[rev-vdW-DF2//r2SCAN+rVV10] fluorinated (-111) surface of monoclinic ZrO2 with 18.0 F atoms per nm², ligand transfer F* + AlH(CH3)2 → H* + AlF(CH3)2, which hands H to a top Zr atom (originally bonded to 5 F and 3 O), 1.33 nm² cell (remark: r2SCAN+rVV10 missed its lab check on barriers; a higher saddle may lie on the way; a lower path may exist; the product has a lower form; the saddle may be that of another motion; the starting site has a lower form; the surface is metastable, as it has a lower form): effective barrier including desorption, defined as the largest rise from any state to a later state = 2.04 eV
[r2SCAN + T-matrix] wurtzite AlN (P63mc), Pd on Al's site, charge -3 (remark: not checked against measurements; the defect's scattering is probably a little low; a charged defect's resonance can depend on the cell's size): lowest phonon resonance frequency (sharp or broad resonance) in the scattering phase shifts = 1.9 THz
[ωB97X-D3(BJ)] gas-phase protonolysis TS for SnCl4 + H2O2 → Sn(OOH)Cl3 + HCl, singlet path: incipient H–Cl bond distance = 1.46 Å, Mayer bond order of the forming H-Cl bond = 0.63
[TASK] C vacancy near the interface of an Al2O3 layer on 4H-SiC(0001), 5.9 Å into the 4H-SiC from interface 2, the C face, (000-1), of 4H-SiC against Al2O3, at a site bonded to 4 Si (remark: one site in one model; a metastable level in HSE06; the same calculation in HSE06 missed its lab check): (0/-1) charge transition level above the VBM of 4H-SiC = 2.60 eV, (-1/-2) charge transition level above the VBM of 4H-SiC = 2.39 eV
[ωB97M-V//ωB97X-D3(BJ)] gas-phase dissociative ionization e⁻ + Y(vinyl)3 → Y(vinyl)2⁺ + C2H3 + 2 e⁻ (remark: not checked against measurements): thermochemical threshold at 0 K = 8.85 eV
[LDA] (110)-oriented rock-salt MgO/ZnO superlattice, 1 and 1 cation planes in turn, stress-free, space group P4/mmm, pseudocubic axes a ≤ b (remark: the same calculation in PBEsol on the r2SCAN+rVV10 structure missed its lab check): a-axis high-frequency permittivity ε∞ = 4.14, high-frequency dielectric constant along b = 4.14, ε∞ along c = 4.15
[r2SCAN on HSE06 geometries] Ga1 P1, zinc-cadmium pair (Zn_Ga–Cd_Ga), charge -1, spin 1/2, about Cs symmetry, nucleus: P with 4 Ga at 2.36 to 2.37 Å, 7.55 Å from the atom with the most spin: Voronoi spin population of the atom = 0.027 electrons
[transition-state theory on HSE06-D3(BJ)//r2SCAN+rVV10 with a ωB97M-V cluster correction] (2×1)-reconstructed Si(100) surface with each dimer atom capped by a single I, etch step (*Si)2(*SiI)SiI + HF(g) → (*Si)2(*SiI)SiF + HI(g) (HF replacing I), 1.18 nm² cell (remark: r2SCAN+rVV10 missed its lab check on barriers; includes the strain of a crowded layer): log10 of the elementary-step rate per free surface site in s⁻¹ from the gas at p = 1 Torr and T = 25 °C = -16.2, log10 of the elementary-step rate per free surface site in s⁻¹ from the gas at p = 1 Torr and T = 250 °C = -8.0, log10 of the elementary-step rate per free surface site in s⁻¹ from the gas at p = 1 Torr and T = 600 °C = -3.6, log10(k/s⁻¹) for barrier crossing from the adsorbed state at 25 °C = -10.4, log10(k/s⁻¹) for barrier crossing from the adsorbed state at 250 °C = -1.1
[r²SCAN] As1 Ga1, nitrogen-gallium pair (N_As–Ga_As), charge -1, Cs symmetry, local vibrational mode: the highest of 3 (remark: a nearby empty level may soften the modes too much; the cell may be too small): harmonic ¹⁴N → ¹⁵N isotope shift for the defect N atom = -15.2 cm^-1
[ωB97M-V//ωB97X-D3(BJ)] gas-phase dissociation Ni(CO)2(NCMe) → Ni(CO)2 + MeCN, NCMe: acetonitrile (remark: not checked against measurements): BDE at 0 K = 0.95 eV
[r2SCAN+rVV10] tetragonal P42/nmc ZrO2 with Pr substituting 12.5% of the cation sites and charge-compensating vacancies on 3.12% of the O sites, stress-free, one quasi-random Zr28Pr4O62 cell: volume per cation = 34.48 Å³
[LAK with a full core hole on r2SCAN geometries] amorphous oxide of Ga and Zn in the atomic ratio 1:5, hydroxyl's O at interstitial H (charge +1) (remark: such values missed their lab check; a learned potential made the glass; some sites include a lasting rearrangement of the glass): normalized first moment of the O K-edge absorption spectrum over 528–548 eV (1 eV broadening, calibrated to the measured ZnO peak, 28-site average) = 539.44 eV, normalized first moment of the O K-edge XAS over 528–548 eV (1 eV broadening, energy axis aligned to the experimental ZnO peak, lowest of 28 sites) = 539.01 eV, spectral centre of mass of the O K-edge absorption (528 to 548 eV, 1 eV smearing, calibrated using the measured peak of ZnO, maximum among 28 sites) = 540.04 eV, 1σ(E_centroid) for O K-edge XAS over 28 sites = 0.25 eV, O K-edge XAS centroid (528–548 eV, 1 eV broadening, calibrated to the measured ZnO peak), averaged over the 5 sites bonded to 1 Ga and 2 Zn = 539.32 eV, spectral center of mass of the oxygen K-edge XAS within 528–548 eV, after 1 eV broadening and alignment to the measured ZnO peak, mean over the 19 oxygen sites 3-fold coordinated by zinc = 539.47 eV
[optB86b-vdW] ZrSSe (S-Zr-Se from the bottom) on PtSe2 bilayer sliding from AbC AcB to AbC BaC stacking, sites lettered from the bottom, anions in capitals, strained to a common lattice (remark: not checked against measurements): lattice constant = 3.709 Å, change in the electrostatic potential rise from the vacuum below to the vacuum above = -108.2 mV, 2D switchable OOP polarization (half the absolute change in dipole moment per area) = 0.479 pC/m
[optB88-vdW//rev-vdW-DF2] HI* + O* → OH* + I* on Ni2Al3 (10-11), Al-terminated surface (remark: the same calculation in rev-vdW-DF2 missed its lab check): ETS − EIS, with the reactants adsorbed separately as the initial state = 0.17 eV
[r2SCAN+rVV10//rev-vdW-DF2] CHCHCCO(ads) → CHCHC(ads) + CO(ads) on Rh(100) (remark: the same calculation in rev-vdW-DF2 missed its lab check): Ea from the adsorbed reactant = 0.51 eV
[r²SCAN] amorphous oxide of In and Ga in the atomic ratio 1:2, In atom (bonded to 5 O; to 6 O without the defect; 3.85 Å from the defect) at interstitial H (charge -1; as H on metal; nearest metals Ga at 1.5 Å, Ga at 1.9 Å, Ga at 2.8 Å, In at 3.0 Å and Ga at 3.1 Å) (remark: such values missed their lab check, which had only other elements; a learned potential made the glass; usually not the lowest form at this charge): ¹¹⁵In quadrupole coupling C_Q (eQV_zz/h) = -270 MHz, asymmetry ηQ of the quadrupole coupling tensor = 0.65